Calculated properties

HSE run on Sn4Au5Sb [R-3m] finished: computed energy gap = 0.0 eV
HSE run on ZnFe [I4/mmm] finished: computed energy gap = 0.0 eV
HSE run on VSb4O12 [P1] finished: computed energy gap = 2.8 eV
HSE run on NpMg2LiO6 [R3] finished: computed energy gap = 3.0 eV
r²SCAN run on Cs2CeF6 [P-3m1] finished: computed energy gap = 3.5 eV
r²SCAN run on Pt3Rh4 [Imm2] finished: computed energy gap = 0.0 eV
HSE run on MnAg6F12 [R-3] finished: computed energy gap = 0.0 eV
HSE run on TbGdNa2O4 [I-4m2] (remark: 4f levels left out) finished: computed energy gap = 5.5 eV